Calculations on monoclinic NiCrTe4 (nickel chromium telluride) (C2/m) with r2SCAN+rVV10 yield a largest spin moment within a sphere of 2.94 μB.